With r2SCAN molecular dynamics, we obtain for one impact of a neutral 35 eV Ar atom on free sheet of graphene (incident along the normal, on a line that passes 1.10 Å from C at the top and 1.11 Å from C at the top, slab at 0 K) (remark: one trajectory, not a mean) a maximum depth reached by the incident Ar (zero at the highest slab atom, positive into the slab) of -0.51 Å, a shortest distance reached between the projectile and any carbon atom of 1.72 Å and a maximum recoil energy Er,max of C slab atoms of 3.63 eV.
Calculations on Al(CH2CHCH2)Cl(a) → AlCl(a) + CH2CHCH2(a), CoAl(110), Al/Co termination with RPBE//rev-vdW-DF2 yield an activation energy from the adsorbed reactant of 0.19 eV.
With RPBE on r2SCAN geometries, we obtain for Rh on Nb's site in amorphous Ni60Nb40 (mean over sites) (remark: not checked against measurements; a learned potential made the glass; only 2 sites gave a value) an E_sub (vs. bulk Rh and bulk Nb) of -0.32 eV.
With scalar-relativistic r2SCAN, we obtain for a neutral Rb atom interacting with a neutral Rh atom in vacuum (lowest electronic state found, positive if the Rh end is positive) a μ at 1.3 Å separation of 0.95 D, a μ at 1.4 Å separation of 0.57 D, a μ at 1.5 Å separation of 0.03 D, a μ at 1.6 Å separation of -0.60 D, a μ at 1.8 Å separation of -1.92 D and a μ at 2 Å separation of -3.20 D.
With ωB97M-V/C-PCM//B3LYP-D4, we obtain for the rupture of the Si–N linkage of Si(NH2)F2–N(SiH3)2 (a molecular model of silicon nitride) on reaction with the F⁻ ion in water (3 further explicit waters, etchant at 1 mol/L, associative path) (remark: this method missed its lab check; the change with temperature is unreliable; probably overstates the barrier, as another protonated group would leave first; ωB97M-V's Si-N barriers are far below those from measured etch rates) a lg(k/s⁻¹) per bond from Eyring theory at 80 °C and c(etchant) = 1 mol/L of 2.2.
With transition-state theory on r2SCAN+rVV10, we obtain for the reaction Si-O + HF → Si-F + H-O of one molecule with one Si-O bond in MgSiO3 in non-crystalline form (at one 1.61 Å bond picked as typical, with the attacked Si bonded to 4 O, and the leaving O to 2 Si and 1 Mg at angles of 126° and 130° to the bond) (remark: not checked against measurements; a learned potential made the glass; other bonds change too; may be several orders of magnitude too high; the search is unsure in glasses with a metal; the attacked bond doesn't fully break; a higher saddle may lie on the way; no tunnelling or back reaction) a log10 per-bond rate (s⁻¹, equilibrated with 1 bar of gas, 25 °C) of -16.4.
With r²SCAN, we obtain for an O atom (neighbours Ga at 1.84 Å (which has 4 O), Ga at 1.89 Å (3 O), Ga at 1.94 Å (5 O); 2.78 Å from the defect) at an O vacancy (charge +1; the missing O was bonded to 3 Ga; nearest metals Ga at 1.6 Å, Ga at 2.3 Å, Ga at 2.5 Å, Ga at 2.9 Å and Ga at 3.3 Å) in amorphous Ga-Zn mixed oxide with a molar Ga-to-Zn ratio of 5:1 (remark: a learned potential made the glass; it may ionize in a larger cell; this form is never the stable one in HSE06) a site-projected s spin magnetisation (PAW sphere) of 0.008 electrons and a p-projected spin density integrated over the atomic PAW sphere of 0.028 electrons.
With r2SCAN+rVV10, we obtain for BCl3 adsorbed on fluorinated monoclinic HfO2(-111), with 18.3 F per nm² (coverage 0.76 per nm², intact) (remark: the surface is metastable, as it has a lower form) a Bader charge on the adsorbate (net, positive for electron loss) of 0.04 e and a vacuum-level change caused by the adsorbate of -0.12 eV.
With rev-vdW-DF2//r2SCAN+rVV10, we obtain for the reaction O-H* + Hf(NMe2)4 → O-Hf(NMe2)3* + HNMe2 (Hf(NMe2)4 = tetrakis(dimethylamido)hafnium) at a full inhibitor layer of pyridine (bound by pyridine + H* → C5H6N*; 1.4 per nm²), less one molecule per cell, on a-TiO2 (4.1 OH/nm²) (1.46 nm² cell) (remark: not checked against measurements; one patch of a glass that a learned potential made) a ΔE, separated reactants → adsorbed products of -2.93 eV and a reaction energy from the separated reactants to the separated products of -1.66 eV.
Calculations on antipolar o-ZrO2 (Pbca) containing 6.25% Gd and 6.25% Ga on a cation basis plus compensating V_O on 3.12% of the O sublattice (stress-free, one quasi-random Zr28Gd2Ga2O62 cell) with LDA (remark: not checked against measurements) yield a smallest pseudocubic lattice constant of 5.022 Å, a pseudocubic lattice parameter bpc, with apc ≤ bpc ≤ cpc of 5.064 Å and a pseudocubic long-axis length of 5.161 Å.
Calculations on Ge solute atom at an As lattice site, coherent TB on (111), in InAs (#216) (a rotation twin, charge -1) with PBEsol on r2SCAN geometries (remark: not checked against measurements) yield a dopant segregation energy at the site closest to the fault plane, taken from the side of the polar fault with the lower dopant energy, negative values meaning segregation is favored of 0.021 eV and a minimum segregation energy over sites near the planar fault, for the side of the polar fault on which the defect has the lower energy, negative if bound to the fault of 0.008 eV.
Calculations on HfO2:Ce (Pca2₁, Ce on 6.25% of cation sites) ((111) film at 0% biaxial strain, one quasi-random Hf30Ce2O64 cell, uniform polarization reversal with oxygen crossing the cation planes, through Pbcm) with r²SCAN (remark: the same calculation in r2SCAN+rVV10 missed its lab check; real films switch at far lower fields) yield a homogeneous-switching coercive field from the path's steepest slope, forward of 18.0 MV/cm and an intrinsic coercive field for backward switching, from the steepest slope of the energy path of 18.1 MV/cm.